Computed values

crystal; symmetry; system; functional; remark; result; experimental value
hexagonal AgAlO2 (silver aluminum oxide); P63/mmc; +2.4% biaxial strain in the (11-20) plane; DFT-LDA; -; "strong-absorption edge at α = 10 × 10⁴ cm⁻¹ 2.815 eV; reflectivity at 589 nm 21.89 %; index of refraction n for 589 nm light 2.758; optical extinction coefficient at a wavelength of 589 nm 0.000; index of refraction n for 193 nm light 0.926; optical extinction coefficient at a wavelength of 193 nm 0.761"; -
tetragonal Mg2Ti2Ir2InAl; P-4m2; +1% biaxial strain in the (001) plane; r²SCAN; -; "strong-absorption edge at α = 10 × 10⁴ cm⁻¹ 1.508 eV; reflectivity at 589 nm 58.67 %; index of refraction n for 589 nm light 5.495; optical extinction coefficient at a wavelength of 589 nm 3.317; index of refraction n for 193 nm light 1.602; optical extinction coefficient at a wavelength of 193 nm 2.125"; -
NaHSe; C2/m; -; M06-HF; -; "strong-absorption edge at α = 10 × 10⁴ cm⁻¹ 8.304 eV; reflectivity at 589 nm 4.615 %; index of refraction n for 589 nm light 1.547; optical extinction coefficient at a wavelength of 589 nm 0.000; index of refraction n for 193 nm light 1.703"; -
orthorhombic ScSeCl; Pmmn; -; r2SCAN50; -; "strong-absorption edge at α = 10 × 10⁴ cm⁻¹ 5.603 eV; reflectivity at 589 nm 12.57 %; index of refraction n for 589 nm light 2.099; optical extinction coefficient at a wavelength of 589 nm 0.000; index of refraction n for 193 nm light 3.205; optical extinction coefficient at a wavelength of 193 nm 1.352"; -
KSrAs; P4/nmm; on the lattice of KSrSb; HSE; -; "strong-absorption edge at α = 10 × 10⁴ cm⁻¹ 2.267 eV; reflectivity at 589 nm 23.65 %; index of refraction n for 589 nm light 2.855; optical extinction coefficient at a wavelength of 589 nm 0.310; index of refraction n for 193 nm light 0.723; optical extinction coefficient at a wavelength of 193 nm 0.978"; -
AgSbS2; Pnma; at 3 GPa; GGA-PBEsol; -; "strong-absorption edge at α = 10 × 10⁴ cm⁻¹ 1.603 eV; reflectivity at 589 nm 46.82 %; index of refraction n for 589 nm light 4.657; optical extinction coefficient at a wavelength of 589 nm 1.740; index of refraction n for 193 nm light 1.691; optical extinction coefficient at a wavelength of 193 nm 2.027"; -
trigonal KNiO6I; P312; -; GGA-PBEsol; -; "strong-absorption edge at α = 10 × 10⁴ cm⁻¹ 1.529 eV; index of refraction n for 589 nm light 2.544; optical extinction coefficient at a wavelength of 193 nm 0.164"; -
orthorhombic SnSeTe; I212121; -; GW (G0W0@r2SCAN); -; "strong-absorption edge at α = 10 × 10⁴ cm⁻¹ 2.724 eV; reflectivity at 589 nm 24.74 %; index of refraction n for 589 nm light 2.979; optical extinction coefficient at a wavelength of 589 nm 0.000; index of refraction n for 193 nm light 2.007; optical extinction coefficient at a wavelength of 193 nm 1.837"; -
monoclinic ordered Sn0.5Si2.5N4; Pm; +6.75% shear strain between [010] and [001]; GW (G0W0@r2SCAN); -; "strong-absorption edge at α = 10 × 10⁴ cm⁻¹ 6.096 eV; reflectivity at 589 nm 10.79 %; index of refraction n for 589 nm light 1.979; optical extinction coefficient at a wavelength of 589 nm 0.000; index of refraction n for 193 nm light 2.379; optical extinction coefficient at a wavelength of 193 nm 0.212"; -
tetragonal AgAlSe2 (silver aluminum diselenide); P-4m2; -; r²SCAN; -; "strong-absorption edge at α = 10 × 10⁴ cm⁻¹ 3.260 eV; reflectivity at 589 nm 21.11 %; index of refraction n for 589 nm light 2.693; optical extinction coefficient at a wavelength of 589 nm 0.129; index of refraction n for 193 nm light 2.362; optical extinction coefficient at a wavelength of 193 nm 1.843"; AgAlSe2 (chalcopyrite, I-42d): refractive index = 2.47
trigonal PtTl2F6; P-3m1; +3% uniaxial strain along [1-100], other dimensions held; GGA-PBEsol; -; "strong-absorption edge at α = 10 × 10⁴ cm⁻¹ 3.800 eV; reflectivity at 589 nm 12.90 %; index of refraction n for 589 nm light 2.121; optical extinction coefficient at a wavelength of 589 nm 0.002; index of refraction n for 193 nm light 2.714; optical extinction coefficient at a wavelength of 193 nm 1.150"; -
InAl3As3P; Amm2; +3% shear strain between [100] and [001]; revTPSS; -; "strong-absorption edge at α = 10 × 10⁴ cm⁻¹ 2.524 eV; reflectivity at 589 nm 33.20 %; index of refraction n for 589 nm light 3.709; optical extinction coefficient at a wavelength of 589 nm 0.189; index of refraction n for 193 nm light 1.248; optical extinction coefficient at a wavelength of 193 nm 2.625"; -
hexagonal CuCNO; P63mc; -; r²SCAN; -; "strong-absorption edge at α = 10 × 10⁴ cm⁻¹ 3.398 eV; reflectivity at 589 nm 13.44 %; index of refraction n for 589 nm light 2.158; optical extinction coefficient at a wavelength of 589 nm 0.001; index of refraction n for 193 nm light 1.786; optical extinction coefficient at a wavelength of 193 nm 1.026"; -
tetragonal CaTiO3 (calcium titanium oxide); P4/mbm; -; N12-SX; -; "strong-absorption edge at α = 10 × 10⁴ cm⁻¹ 4.175 eV; reflectivity at 589 nm 15.46 %; index of refraction n for 589 nm light 2.296; optical extinction coefficient at a wavelength of 589 nm 0.000; index of refraction n for 193 nm light 1.752; optical extinction coefficient at a wavelength of 193 nm 1.541"; CaTiO3 (perovskite, Pnma): refractive index = 2.34 (mean index)
cubic Cs2RbAsF6; Fm-3m; -; r²SCAN; -; "strong-absorption edge at α = 10 × 10⁴ cm⁻¹ 4.995 eV; reflectivity at 589 nm 5.804 %; index of refraction n for 589 nm light 1.635; optical extinction coefficient at a wavelength of 589 nm 0.000; index of refraction n for 193 nm light 1.416; optical extinction coefficient at a wavelength of 193 nm 0.002"; -
tetragonal SrTa2O6 (strontium metatantalate); P4/mmm; +2% biaxial strain in the (001) plane, other dimensions held; HSE; -; "strong-absorption edge at α = 10 × 10⁴ cm⁻¹ 4.661 eV; reflectivity at 589 nm 12.33 %; index of refraction n for 589 nm light 2.083; optical extinction coefficient at a wavelength of 589 nm 0.000; index of refraction n for 193 nm light 2.179; optical extinction coefficient at a wavelength of 193 nm 1.054"; -
trigonal MgIn2SnO6; P-3m1; on the lattice of MgGa2SnO6; r2SCAN+D3(BJ); -; "strong-absorption edge at α = 10 × 10⁴ cm⁻¹ 3.246 eV; reflectivity at 589 nm 13.81 %; index of refraction n for 589 nm light 2.163; optical extinction coefficient at a wavelength of 589 nm 0.184; index of refraction n for 193 nm light 2.028; optical extinction coefficient at a wavelength of 193 nm 0.538"; -
orthorhombic TlNbF8; Amm2; -; SCAN+rVV10; -; "strong-absorption edge at α = 10 × 10⁴ cm⁻¹ 4.583 eV; reflectivity at 589 nm 8.132 %; index of refraction n for 589 nm light 1.798; optical extinction coefficient at a wavelength of 589 nm 0.000; index of refraction n for 193 nm light 1.975; optical extinction coefficient at a wavelength of 193 nm 0.815"; -
rhombohedral Ca2AuO2I; R-3m; -0.75% biaxial strain in the (10-10) plane; HSE; -; "strong-absorption edge at α = 10 × 10⁴ cm⁻¹ 4.237 eV; reflectivity at 589 nm 13.14 %; index of refraction n for 589 nm light 2.137; optical extinction coefficient at a wavelength of 589 nm 0.000; index of refraction n for 193 nm light 2.601; optical extinction coefficient at a wavelength of 193 nm 1.132"; -
cubic LiCu3ZrTe4; P-43m; +2.4% shear strain between [001] and [110]; GGA-PBEsol; -; "strong-absorption edge at α = 10 × 10⁴ cm⁻¹ 1.976 eV; reflectivity at 589 nm 40.12 %; index of refraction n for 589 nm light 4.290; optical extinction coefficient at a wavelength of 589 nm 0.823; index of refraction n for 193 nm light 2.068; optical extinction coefficient at a wavelength of 193 nm 2.034"; -
tetragonal NaLiRaSnSe4; I-4; -2.4% biaxial strain in the (001) plane; HSE; -; "strong-absorption edge at α = 10 × 10⁴ cm⁻¹ 3.613 eV; reflectivity at 589 nm 16.36 %; index of refraction n for 589 nm light 2.358; optical extinction coefficient at a wavelength of 589 nm 0.000; index of refraction n for 193 nm light 2.383; optical extinction coefficient at a wavelength of 193 nm 1.610"; -
orthorhombic germanium monosulfide; -; -; DFT-LDA; doubtful: it relaxed to a cell whose proportions differ from the given one's by over 8%; "strong-absorption edge at α = 10 × 10⁴ cm⁻¹ 1.524 eV; reflectivity at 589 nm 50.27 %; index of refraction n for 589 nm light 5.263; optical extinction coefficient at a wavelength of 589 nm 1.762; index of refraction n for 193 nm light 1.271; optical extinction coefficient at a wavelength of 193 nm 2.692"; refractive index = 3.267 (at 589 nm)
rhombohedral Lu2S3 (lutetium(III) sulfide); R-3m; on the lattice of Sc2S3; HSE06+D3; -; "strong-absorption edge at α = 10 × 10⁴ cm⁻¹ 3.584 eV; reflectivity at 589 nm 19.36 %; index of refraction n for 589 nm light 2.572; optical extinction coefficient at a wavelength of 589 nm 0.000; index of refraction n for 193 nm light 2.259; optical extinction coefficient at a wavelength of 193 nm 1.581"; -
monoclinic Al8N2AsP3Sb2; C2; -; HSE; -; "strong-absorption edge at α = 10 × 10⁴ cm⁻¹ 2.567 eV; reflectivity at 589 nm 29.94 %; index of refraction n for 589 nm light 3.417; optical extinction coefficient at a wavelength of 589 nm 0.008; index of refraction n for 193 nm light 1.797; optical extinction coefficient at a wavelength of 193 nm 2.591"; -
CsMgBiCl6; P312; at 3 GPa; r²SCAN; -; "strong-absorption edge at α = 10 × 10⁴ cm⁻¹ 4.501 eV; reflectivity at 589 nm 10.23 %; index of refraction n for 589 nm light 1.940; optical extinction coefficient at a wavelength of 589 nm 0.000; index of refraction n for 193 nm light 1.506; optical extinction coefficient at a wavelength of 193 nm 0.940"; -
wurtzite-stannite copper zinc silicon selenide; -; at 2 GPa; r²SCAN; -; "strong-absorption edge at α = 10 × 10⁴ cm⁻¹ 2.657 eV; reflectivity at 589 nm 27.15 %; index of refraction n for 589 nm light 3.160; optical extinction coefficient at a wavelength of 589 nm 0.211; index of refraction n for 193 nm light 2.393; optical extinction coefficient at a wavelength of 193 nm 1.972"; -
orthorhombic CN2OS2; P212121; -; HSE06+D3(BJ); -; "strong-absorption edge at α = 10 × 10⁴ cm⁻¹ 3.553 eV; reflectivity at 589 nm 11.05 %; index of refraction n for 589 nm light 1.996; optical extinction coefficient at a wavelength of 589 nm 0.000; index of refraction n for 193 nm light 2.457; optical extinction coefficient at a wavelength of 193 nm 0.253"; -
IrSbTe; Pmn21; -; r²SCAN; -; "strong-absorption edge at α = 10 × 10⁴ cm⁻¹ 1.655 eV; reflectivity at 589 nm 48.42 %; index of refraction n for 589 nm light 5.084; optical extinction coefficient at a wavelength of 589 nm 1.552; index of refraction n for 193 nm light 1.657; optical extinction coefficient at a wavelength of 193 nm 2.420"; -
Na2CdBr4; Cmmm; -0.75% uniaxial strain along [001]; rSCAN; -; "strong-absorption edge at α = 10 × 10⁴ cm⁻¹ 4.680 eV; reflectivity at 589 nm 9.075 %; index of refraction n for 589 nm light 1.862; optical extinction coefficient at a wavelength of 589 nm 0.000; index of refraction n for 193 nm light 2.346; optical extinction coefficient at a wavelength of 193 nm 0.471"; -
monoclinic Li8WSe3O16; P2; -; r²SCAN; -; "strong-absorption edge at α = 10 × 10⁴ cm⁻¹ 3.563 eV; reflectivity at 589 nm 11.66 %; index of refraction n for 589 nm light 2.037; optical extinction coefficient at a wavelength of 589 nm 0.000; index of refraction n for 193 nm light 1.717; optical extinction coefficient at a wavelength of 193 nm 0.406"; -
monoclinic NaBe2Zn2P3; C2/m; R-3m order with 67% unlike pairs; HLE16; -; "strong-absorption edge at α = 10 × 10⁴ cm⁻¹ 3.060 eV; reflectivity at 589 nm 28.72 %; index of refraction n for 589 nm light 3.287; optical extinction coefficient at a wavelength of 589 nm 0.262; index of refraction n for 193 nm light 1.469; optical extinction coefficient at a wavelength of 193 nm 2.583"; -
orthorhombic InPS3; Immm; -; rSCAN; -; "strong-absorption edge at α = 10 × 10⁴ cm⁻¹ 2.914 eV; reflectivity at 589 nm 25.75 %; index of refraction n for 589 nm light 3.055; optical extinction coefficient at a wavelength of 589 nm 0.124; index of refraction n for 193 nm light 1.757; optical extinction coefficient at a wavelength of 193 nm 1.661"; -